DFT results

Within PBEsol ΔSCF on HSE06 geometries, a Si atom (bonded to 1 H at 1.49 Å and 3 Si at 2.29 to 2.34 Å; bonded to the added H; 0.9 Å into the Si from the interface) at interstitial H (charge -1; 1.0 Å into the Si from the interface) in a stack of Si4O5N2-on-silicon system with (001) substrate orientation (remark: atoms' shifts narrowly missed their lab check; one small model of the interface; a bond of the stack has broken; the frozen core made Si's shifts 12% too large in test molecules) is found to have a Si 2p XPS chemical shift from the mean binding energy inside the defect-free silicon of -0.59 eV, an initial-state contribution to the Si 2p core-level shift relative to the mean line position inside the defect-free Si of -0.86 eV and a final-state contribution to the Si 2p core-level shift relative to the mean line inside defect-free Si of 0.27 eV.
Within r2SCAN ΔSCF, Si_B-C_B in hexagonal BN (at the measured lattice, charge 0, atom: Si with 3 N at 1.75 to 1.82 Å, part of the defect) (remark: such values missed their lab check; the frozen core may make Si's shifts 10 to 20% too large; less sure, as charge may have moved towards the hole) is found to have a Si 2p XPS chemical shift vs. Si on the B site (q = +1) of -3.38 eV and a final-state contribution to the Si 2p core-level shift relative to Si on the B site in charge state +1 of -0.32 eV.
A Si atom (bonded to 1 P at 2.20 Å and 3 Si at 2.37 to 2.42 Å; bonded to the added P; 1.6 Å into the Si from the interface) at a Si dangling bond (backed by two Si and one O) with P in place of the Si (charge -2; 0.4 Å into the Si from the interface) in a stack of HfO2-on-silicon system with (001) substrate orientation was studied in r2SCAN ΔSCF on HSE06 geometries (remark: atoms' shifts narrowly missed their lab check; one small model of the interface; includes a wider rearrangement of the stack; the frozen core made Si's shifts 12% too large in test molecules), where its ΔBE (Si 2p, same atom, with defect minus without) equals -0.27 eV.
A Si atom (bonded to 3 O at 1.61 to 1.62 Å and 1 Si at 2.35 Å; bonded to the added O; 0.1 Å into the Si from the Si/SiO2 interface at the channel's upper face) at interstitial O (charge 0; 1.4 Å into the amorphous SiO2 from the Si/SiO2 interface at the channel's upper face) in a stack of (001) silicon with HfO2 over an interlayer of SiO2 was studied in PBEsol ΔSCF on HSE06 geometries (remark: atoms' shifts narrowly missed their lab check; one small model of the interface; atoms move off their sites; the frozen core made Si's shifts 12% too large in test molecules), where its Si 2p XPS chemical shift from the mean binding energy inside the defect-free silicon equals 2.23 eV, its initial-state contribution to the Si 2p core-level shift relative to the mean line position inside the defect-free Si equals 1.09 eV and its final-state contribution to the Si 2p core-level shift relative to the mean line inside defect-free Si equals 1.14 eV.
Within r2SCAN ΔSCF on HSE06 geometries, a Si atom (bonded to 4 N at 1.79 to 1.88 Å and 1 Si at 2.40 Å; bonded to the added Si; 6.2 Å into the amorphous Si3N4 from the other interface) at interstitial Si (charge 0; 6.6 Å into the amorphous Si3N4 from the interface) in a stack of SiO2-covered Si3N4 (remark: atoms' shifts narrowly missed their lab check; one small model of the interface; includes a wider rearrangement of the stack; a bond of the stack has broken; the frozen core made Si's shifts 12% too large in test molecules) is found to have a ΔBE (Si 2p, same atom, with defect minus without) of -0.81 eV.
A Si atom (bonded to 1 H at 1.48 Å and 3 Si at 2.33 to 2.34 Å; bonded to the added H; 1.9 Å into the Si from the interface) at P on Si's site with added H (charge 0; 3.2 Å into the Si from the interface) in a stack of SiO2-on-silicon system with (001) substrate orientation was studied in PBEsol ΔSCF on HSE06 geometries (remark: atoms' shifts narrowly missed their lab check; one small model of the interface; the frozen core made Si's shifts 12% too large in test molecules), where its Si 2p XPS chemical shift from the mean binding energy inside the defect-free silicon equals -0.21 eV, its initial-state contribution to the Si 2p core-level shift relative to the mean line position inside the defect-free Si equals -0.42 eV and its final-state contribution to the Si 2p core-level shift relative to the mean line inside defect-free Si equals 0.21 eV.
A Si atom (bonded to 4 O at 1.57 to 1.73 Å; 2.2 Å from the defect's centre; 1.5 Å into the amorphous SiO2 from the interface) at an O vacancy (charge +2; 3.1 Å into the amorphous SiO2 from the interface) in a stack of non-crystalline ZrO2 layer over a non-crystalline SiO2 underlayer was studied in r2SCAN ΔSCF on HSE06 geometries (remark: atoms' shifts narrowly missed their lab check; one small model of the interface; the frozen core made Si's shifts 12% too large in test molecules; not converged with the cell's size), where its ΔBE (Si 2p, same atom, with defect minus without) equals 0.27 eV.
A Si atom (bonded to 3 O at 1.61 to 1.66 Å and 1 Si at 2.41 Å; 1.3 Å from the defect's centre; 3.6 Å into the amorphous SiO2 from the interface at the Si face (0001) of 4H-SiC) at an O vacancy (charge +2; 2.7 Å into the amorphous SiO2 from the interface at the Si face (0001) of 4H-SiC) in a stack of SiO2 on the polar faces of 4H-SiC was studied in PBEsol ΔSCF on HSE06 geometries (remark: atoms' shifts narrowly missed their lab check; one small model of the interface; the frozen core made Si's shifts 12% too large in test molecules; includes this model's interface dipole; not converged with the cell's size), where its Si 2p binding energy shift with respect to the average in the interior of defect-free 4H-SiC equals 1.76 eV and its silicon 2p chemical shift excluding final-state screening, referred to the average photoemission line inside the defect-free SiC (4H polytype) equals 0.67 eV.
Within r2SCAN ΔSCF, Si_Y-F_O in cubic Y2O3 (No. 206) (charge +2, on the Y site with 6 O at 2.25 to 2.33 Å, atom: Si with 4 O at 1.68 to 1.69 Å, part of the defect) (remark: such values missed their lab check; the frozen core may make Si's shifts 10 to 20% too large) is found to have a Si 2p XPS chemical shift vs. Si on the Y site (q = +1) of 0.23 eV, a Si 2p initial-state CLS vs. Si_Y (q = +1) of 0.22 eV and a final-state contribution to the Si 2p core-level shift relative to Si on the Y site in charge state +1 of 0.01 eV.
F on C's site next to Ti on Si's site in 4H-SiC (P63mc) (4H polytype, charge -1, on the C site with 4 Si at 1.89 Å and the Si site with 4 C at 1.89 to 1.90 Å, atom: Si with 1 F at 1.60 Å and 3 C at 1.83 to 1.84 Å, 1.6 Å from the defect) was studied in PBEsol ΔSCF on r2SCAN geometries (remark: such values missed their lab check; the frozen core may make Si's shifts 10 to 20% too large), where its ΔEB(Si 2p) relative to the same site in the perfect lattice equals 0.44 eV and its Si 2p core-level binding energy shift relative to the average over Si sites in the perfect crystal equals 0.42 eV.
Bi on Ge's site next to Si on Ge's site in diamond-cubic Ge (Fd-3m) (at the measured lattice, charge +1, atom: Si with 3 Ge at 2.39 Å and 1 Bi at 2.64 Å, part of the defect) was studied in PBEsol ΔSCF on r2SCAN geometries (remark: such values missed their lab check; one k-point can split like atoms by about 0.3 eV; the frozen core may make Si's shifts 10 to 20% too large), where its Si 2p XPS chemical shift vs. Si on the Ge site (q = 0) equals 0.31 eV.
Within HSE06 ΔSCF, a Si atom (bonded to 4 O at 1.58 to 1.72 Å; 2.9 Å from the defect's centre; 1.3 Å into the amorphous SiO2 from the interface) at an O vacancy (charge +2; 2.9 Å into the amorphous SiO2 from the interface) in a stack of a-SiO2/a-InGaZnO4 stack (model 2) (remark: atoms' shifts narrowly missed their lab check; one small model of the interface; includes a wider rearrangement of the stack; atoms move off their sites; the frozen core made Si's shifts 12% too large in test molecules; not converged with the cell's size) is found to have a ΔBE (Si 2p, same atom, with defect minus without) of 1.11 eV.
A Si atom (bonded to 4 Si at 2.36 to 2.51 Å; 4.2 Å from the defect's centre; 8.1 Å into the Si from the other interface) at interstitial H (charge -1; 8.1 Å into the Si from the interface) in a stack of Si3N4-on-silicon system with (001) substrate orientation was studied in PBEsol ΔSCF on HSE06 geometries (remark: atoms' shifts narrowly missed their lab check; one small model of the interface; the frozen core made Si's shifts 12% too large in test molecules), where its Si 2p XPS chemical shift from the mean binding energy inside the defect-free silicon equals -0.62 eV, its initial-state contribution to the Si 2p core-level shift relative to the mean line position inside the defect-free Si equals -0.52 eV and its final-state contribution to the Si 2p core-level shift relative to the mean line inside defect-free Si equals -0.10 eV.
A Si atom (bonded to 4 O at 1.61 to 1.67 Å; 3.8 Å from the defect's centre; 0.8 Å into the amorphous SiO2 from the interface) at interstitial O (charge +2; 1.8 Å into the amorphous HfO2 from the interface) in a stack of non-crystalline HfO2 layer over a non-crystalline SiO2 underlayer was studied in HSE06 ΔSCF (remark: atoms' shifts narrowly missed their lab check; one small model of the interface; includes a wider rearrangement of the stack; atoms move off their sites; the frozen core made Si's shifts 12% too large in test molecules), where its ΔBE (Si 2p, same atom, with defect minus without) equals 0.67 eV.
Te_Si-Pt_Si in Si (charge +2, atom: Si with 3 Si at 2.33 to 2.35 Å and 1 Te at 2.59 Å, 2.6 Å from the defect) was studied in r2SCAN ΔSCF (remark: such values missed their lab check; one k-point can split like atoms by about 0.3 eV; the frozen core may make Si's shifts 10 to 20% too large), where its change in silicon 2p binding energy from its perfect-crystal value equals 1.09 eV, its initial-state term of ΔEB(Si 2p) (defective minus perfect crystal) equals 1.16 eV and its core-hole screening component of the silicon 2p XPS chemical shift vs. the defect-free crystal equals -0.07 eV.
A Si atom (bonded to 1 Si at 2.36 Å and 2 Ge at 2.39 to 2.56 Å; 2.0 Å from the defect's centre; 3.5 Å into the Si0.5Ge0.5 from the interface) at a Ge vacancy (charge 0; 2.1 Å into the Si0.5Ge0.5 from the interface) in a stack of pseudomorphic Si0.5Ge0.5 layer on the Si(001) substrate was studied in r2SCAN ΔSCF on HSE06 geometries (remark: atoms' shifts narrowly missed their lab check; one small model of the interface; the frozen core made Si's shifts 12% too large in test molecules), where its shift in the silicon 2p core-electron binding energy from its mean inside the pristine Si0.5Ge0.5 equals 0.01 eV.